DFT results

1. Sr3TiVO7 in I4mm: GW (G₀W₀@HSE06) theoretical energy gap 2.37 eV
2. HLaMgSi in P4/nmm, No. 129: r2SCAN meta-GGA theoretical energy gap 0.00 eV
3. RbBe2ScCl8 (rubidium beryllium scandium chloride) in R-3, No. 148: HSE06 hybrid DFT theoretical energy gap 4.41 eV
4. Rb2TlNpBr6 (rubidium thallium neptunium bromide) in P2_1/c, No. 14: HSE06 hybrid DFT theoretical energy gap 3.64 eV